A 2D sheet of ScBiSb₂Se₆ (Cm, No. 8) (thickness of 2 layers) was studied in r²SCAN+D3(BJ), where its calculated band gap equals 0.5 eV.

ordered Cs₀.₅Rb₀.₅TcF₆ (R-3m, No. 166) was studied in rSCAN, where its calculated band gap equals 0.0 eV.

beta-NiMn was studied in PBEsol+DMFT, where its calculated band gap equals 0.0 eV. Experimentally, NiMn (L1_0, P4/mmm) has a band gap of 0 eV (a metal, no gap).

The (11-20) surface plane of CsBrF₆ (R-3m, No. 166) (film 5.8 angstroms in thickness) was studied in DFT (PBEsol), where its calculated band gap equals 4.0 eV.

The (110) surface plane of Fe₄ZnGa (C2/m, No. 12) (film 7.0 angstroms in thickness) was studied in HSE06 hybrid DFT, where its calculated band gap equals 0.0 eV.

The (100) surface of PbTi2O5 (Pmmn) (3.7 Å film) was studied in HSE06 hybrid DFT, where its calculated band gap equals 5.1 eV.

Within mBEEF, Ba₈Sb₃AsH₄ (I4mm, No. 107) is found to have a calculated band gap of 1.2 eV.

Within HSEsol, the (10-10) surface plane of GaSiO₃ (P-31m, No. 162) (film 8.1 angstroms in thickness) is found to have a calculated band gap of 4.5 eV.